Formula  Symmetry  Functional  Result
La₈Pd₅Au  I4̄  r2SCAN  electron occupation of the 5d subshell per gold atom 9.5; occupied Au 5d band center relative to the Fermi level -5.25 eV
Bi₄SiTe₇  P3̄m1  r2SCAN+rVV10 shifted to the HSE06 gap  RI at 589 nm (polarization ⊥ c) 6.18; RI at 589 nm (along c) 6.02
CaY2Zn4Si4  Immm  r2SCAN  cell volume per atom 18.6 Å3/atom
TaWO₅  C2/c  r2SCAN+U  bulk modulus B0 226 GPa
Cr2F7  Imma  r2SCAN+U  B/G ratio 1.34; longitudinal acoustic velocity 4.62 km s⁻¹; shear wave velocity 2.83 km s⁻¹; average speed of sound 3.12 km s⁻¹; θD 392 K; κL,min 1.0 W/mK
Ba₂InBi₃  Pnma  r2SCAN+rVV10  DOS at EF 0.27 per eV per atom
Li₅Mn₃Fe₂O₁₀  P1̄  r2SCAN+U  ΔEf -2.05 eV atom⁻¹
Ti₂Rh₆B  Fm3̄m  r2SCAN  reflectivity at 450 nm 71 %; reflectivity at 550 nm 63 %; reflectivity at 633 nm 60 %; reflectivity at 650 nm 59 %
Y₃Si₂O₈Cl  Pnma  r2SCAN  theoretical lowest direct bandgap 5.32 eV
Zr₈Ta  I4/mmm  r2SCAN  plasma frequency 5.08 eV; RMS Fermi velocity 4.01 ×10⁵ m/s; λ × ρ0 8.10 ×10⁻¹⁶ Ω m²; min. plasma freq. 4.99 eV; maximum Drude plasma frequency 5.25 eV; product of bulk resistivity and mean free path (ρ0λ) along the optimal axis 7.51 ×10⁻¹⁶ Ω m²
ordered BaPd₂Sn₀.₅Ge₁.₅  P4̄m2  r2SCAN  PDOS(EF) of barium 5d orbitals per eV per atom of Ba 0.52; PDOS(EF) of palladium 4d orbitals per eV per atom of Pd 0.30; PDOS(EF) of tin 5s orbitals per eV per atom of Sn 0.048; PDOS(EF) of tin 5p orbitals per eV per atom of Sn 0.53; PDOS(EF) of germanium 4s orbitals per eV per atom of Ge 0.046; PDOS(EF) of germanium 4p orbitals per eV per atom of Ge 0.70
C₅H₉N₃  P2₁/c  r2SCAN+rVV10  stiffness coefficient c11 37.2 GPa; stiffness coefficient c12 7.4 GPa; stiffness coefficient c13 7.1 GPa; stiffness coefficient c22 43.6 GPa; stiffness coefficient c23 7.4 GPa; stiffness coefficient c33 21.4 GPa
K3Mg2F7  I4/mmm  r2SCAN shifted to the HSE06 gap  zero-frequency electronic refractive index 1.40; ion-clamped dielectric constant 1.96; index of refraction at 589 nm 1.41; Δn (long-wavelength limit) 0.000; birefringence at a wavelength of 589 nm 0.000; Abbe number Vd 120
La5GeBi2  Pbam  r2SCAN+rVV10  cell volume per atom 33.0 Å3/atom
Ag₂Cr₃TaS₈  Pmna  r2SCAN  cell volume per atom 19.3 Å3/atom
La3Mg4Ge4  Immm  r2SCAN  electron occupation of the 5d subshell per lanthanum atom 2.3; occupied La 5d band center relative to the Fermi level -2.49 eV; electron occupation of the 4f subshell per lanthanum atom 0.2; occupied La 4f band center relative to the Fermi level -1.55 eV; electron occupation of the 4s subshell per germanium atom 1.5; occupied Ge 4s band center relative to the Fermi level -8.62 eV